the gas-phase dissociative ionization e⁻ + SiMe2(NC4H8) → SiMe(NC4H8)⁺ + CH3 + 2 e⁻ (ligand: pyrrolidino) was studied in ωB97M-V//ωB97X-D3(BJ) (remark: not checked against measurements), where its thermodynamic energy threshold E_thr at 0 K equals 9.42 eV. Within r2SCAN, an O atom (bonded to 3 In and 1 Ga; 2.68 Å from the defect) at interstitial H (charge +1; as a hydroxyl; nearest metals In at 2.6 Å, Zn at 2.7 Å, In at 2.7 Å, Ga at 2.7 Å and In at 2.8 Å) in amorphous In-Ga-Zn-O (In:Ga:Zn = 3:1:1) (remark: not checked against measurements; a learned potential made the glass; without the cell's charged background, about 0.2 eV higher per unit of positive charge; with the core hole its sign may differ) is found to have an initial-state O 1s binding energy relative to the average for oxygen in the defect-free film of 0.94 eV and an initial-state contribution to the O 1s binding energy shift, referenced to the same atom with no defect present of 0.07 eV.